Calculated properties

crystal & space group & case & method & remark & workfunction [eV] & observed \\
\hline
Sr4Sb2N & - & (100) film, about 10 Å thick (on the ordered crystal's own axes), with As for the outermost Sb & HSEsol+SOC & - & 3.45 & - \\
FeCo8 & I4/mmm & (100) surface, 11.1 Å film & DFT (r2SCAN) & - & 4.49 & - \\
Sr$_5$Sn$_2$ & - & slab model of the (001) surface, thickness ~8 Å, Al replacing the outermost Sn atoms & DFT (r2SCAN) & - & 2.87 & - \\
RhAg2F8 & C2/m & (001) surface, 8.7 Å film & DFT (LDA) & doubtful & 7.70 & - \\
HfN(11$\bar{2}$0) & P6$_3$/mmc, No. 194 & film thickness 6.3 Å & DFT (r2SCAN) & - & 3.62 & HfN (Fm-3m): work function = 3.7 eV \\
LaTa$_2$Fe$_3$(110) & P4/mmm, No. 123 & film thickness 6.4 Å & HISS & - & 3.58 & - \\
NiSi & - & slab model of the (001) surface, slab thickness of about 8 Å & DFT (PBEsol) & - & 4.46 & - \\
Ga4P3Sb & I-42m & (100) surface, 5.6 Å film & rev-vdW-DF2 & doubtful: the cells may differ in a second way, such as a distortion that only some of them made, so their differences needn't come from the stated change & 5.08 & - \\